Simulation summary

PBE predicts that VWN$_2$ (space group Imm2) has an average volume per atom of 9.5 Å³/atom.